Computed values

Ti<sub>3</sub>IrSi<sub>4</sub> (Pm); r2SCAN+rVV10; density of states within about 0.2 eV of the Fermi level: 0.487 states/eV per atom
KCu<sub>3</sub>O<sub>2</sub> (R-3m); DFT-PBEsol; hole mass (harmonic mean over directions): 3.286 m_e; shear modulus (Hill average): 6.60 GPa; Young's modulus (Hill average): 19.10 GPa; elastic constant C11: 97.22 GPa; elastic constant C12: 88.73 GPa
rock-salt SiC; DFT (LDA) (remark: doubtful: it includes the strain energy of another functional's geometry); energy of formation: 0.38 eV/atom; vs experimental value: SiC (phase not stated): formation enthalpy -65.3 kJ/mol (298 K)
PbCd3S4 (R3m); DFT-PBE (remark: doubtful); hole mass (harmonic mean over directions): 1.171 m_e
spinel Sn3N4 (Fd-3m); DFT-PBE; volume: 13.6 Å³/atom
MnFeSb (P-62m); DFT-r2SCAN; net moment: 1.91 μB/atom
CsCl-type CuTi; DFT-PBEsol; calculated band gap: 0.00 eV
Ta<sub>2</sub>O<sub>5</sub> (I4/mmm); DFT-PBEsol (remark: doubtful: it includes the strain energy of another functional's geometry); energy of formation: -2.75 eV/atom; vs experimental value: Ta2O5 (phase not stated): formation enthalpy -489 kcal/mol (298 K)
gray antimony (Sb), (0001) plane strained biaxially by -1.2%; PBE+D3; energy relative to the unstrained cell: 2.875 meV/atom; mean in-plane stress, positive in tension: -1.132 GPa
Th2P2SeS (P21/m), at 4 GPa; DFT-r2SCAN; density of states within about 0.4 eV of the Fermi level: 0.237 states/eV per atom
KNaTa<sub>2</sub>S<sub>6</sub> (P4/mmm), pressurized to 8 GPa; DFT (LDA); calculated band gap: 0.00 eV
MnCoPtPd (Pmmm); DFT-PBE; net moment: 1.50 μB/atom